GGA-PBEsol predicts that LiYbS<sub>2</sub> in R-3m has a D(E) averaged from about 0.4 eV below to about 0.4 eV above E<sub>F</sub> of 2.897 states/eV per atom.

HSE12 predicts that Mg replacing Zn (MgZn) (site 2 of 2) in Y<sub>4</sub>Zn<sub>3</sub>Al in R-3m (16.7% Mg) has a D(E) averaged from about 0.4 eV below to about 0.4 eV above E<sub>F</sub> of 0.515 states/eV per atom.